Computed values

LDA gives a neutral Ti vacancy (4-fold site) in Ti6GeSi2 (space group P31m) (54-atom cell, from the pure elements) (remark: doubtful: it includes the strain energy of another functional's geometry) a formation energy of 2.87 eV.